Task: estimate the DD-PBE0 on HSE06 geometries result for a silicon–gallium defect pair (Si<sub>As</sub>–Ga<sub>As</sub>) in zinc-blende gallium monoarsenide (charge +1, spin 1, about Cs symmetry, nucleus: As with 4 Ga at 2.43 to 2.47 Å, 4.11 Å from the atom with the most spin, mean of 2 alike) (remark: the ground state is unsure; the isotropic part lacks core polarization).
Answer: A<sub>iso</sub>(⁷⁵As) 8.75 MHz and axial hyperfine interaction parameter b for ⁷⁵As (where A∥ = a + 2b) 9.19 MHz